Calculated properties

Task: estimate the rev-vdW-DF2 result for the band of the antisymmetric deformation of CH3 bonded to Si (6 modes per cell) at the reacting site after the step Hf-O-H* + SiMe3(NMe2) → Hf-O-SiMe3* + HNMe2 (earlier: HfCl4 binds at O-H and loses Cl as HCl, then H2O replaces the grafted group's Cl with OH, releasing HCl (three times)) on α-cristobalite SiO2(101) with 4.9 single silanols per nm² (1.6 nm² cell) (remark: not checked against measurements; another conformer than in r2SCAN+rVV10; the product may have lower forms).
Answer: surface-normal component of the infrared intensity per cell 3.3 km/mol

Task: estimate the PBEsol result for the band of the symmetric Mo-O stretch of O bonded to Mo and Si (mixed with the Si-O stretch of O bonded to Mo and Si; one mode per cell) at the reacting site after the step O-H* + O-MoO2Cl* → (O)2MoO2* + HCl (earlier: MoO2Cl2 binds at O-H and loses Cl as HCl) on Si(100)-(2×1) surface made up of H–Si–Si–OH dimers with all OH groups on one side of the row (1.2 nm² surface cell) (remark: not checked against measurements; the product may have lower forms).
Answer: surface-normal component of the infrared intensity per cell 1.6 km/mol